Simulation summary

We ran r2SCAN shifted to the HSE06 gap on TmMoO4Br [P-1, No. 2] and found that its refractive index at long wavelengths is 2.03, its electronic permittivity is 4.12, its refractive index at 589 nm is 2.09, its birefringence at long wavelengths is 0.114, its birefringence at 589 nm is 0.126 and its Abbe number is 23.